DFT results

c-Si, complex formed by substitutional nitrogen and substitutional boron, charge -1, C3v symmetry, atom: the defect's B, with 3 Si as neighbours by r2SCAN meta-GGA -> largest wavenumber from the one-atom partial Hessian (rest of the lattice frozen) 648 cm-1, second-highest vibrational wavenumber from the single-atom partial Hessian (all other atoms frozen) 641 cm-1, Einstein-oscillator wavenumber ν̃_E for one atom vibrating along its axis of smallest force constant in an otherwise rigid lattice 312 cm-1
α-quartz SiO$_{2}$ (P3$_{2}$21), complex formed by phosphorus on the silicon site and nitrogen on the oxygen site, charge +1, C1 symmetry, atom: the defect's N, with 1 P and 1 Si as neighbours by HSE06 at r2SCAN's lattice -> largest wavenumber from the one-atom partial Hessian (rest of the lattice frozen) 1002 cm-1
4H-SiC (P6$_{3}$mc), complex formed by interstitial hydrogen and oxygen on the carbon site, 4H polytype, charge +1, C1 symmetry, atom: the defect's O, with 3 Si and 1 H as neighbours by r2SCAN meta-GGA (remark: the structure may be metastable in r2SCAN) -> largest wavenumber from the one-atom partial Hessian (rest of the lattice frozen) 608 cm-1, second-highest vibrational wavenumber from the single-atom partial Hessian (all other atoms frozen) 529 cm-1, Einstein-oscillator wavenumber ν̃_E for one atom vibrating along its axis of smallest force constant in an otherwise rigid lattice 370 cm-1